Calculated properties

triclinic LiAgHgSiSe3Te [#1]; r2SCAN+rVV10 (remark: doubtful: it includes the strain energy of another functional's geometry); ΔE_mix vs. Cm Ag2HgSiSe3Te and Cm Li2HgSiSe3Te -1.517 meV/atom